First-principles data

[r²SCAN+rVV10] ilmenite-type MnNiO₃, neutral oxygen self-interstitial, 40-atom cell: net spin moment of the cell = 8 μB, largest spin moment on one atom = 2.424 μB
[DFT (r2SCAN)] Al₆N₅P (space group Cm, No. 8), neutral aluminum vacancy defect (site 1 of 6), 36-atom cell: net spin moment of the cell = 1 μB
[vdW-DF-C09] Li3FeF6 (space group P-31m), neutral Li vacancy (site 1 of 2), 30-atom cell: net spin moment of the cell = 14 μB, largest spin moment on one atom = 3.868 μB
[DFT-PBEsol] matlockite-type SrFCl (space group P4/nmm, No. 129), sulfur-on-chlorine substitution, 1 in 8: net spin moment of the cell = 1 μB, largest spin moment on one atom = 0.424 μB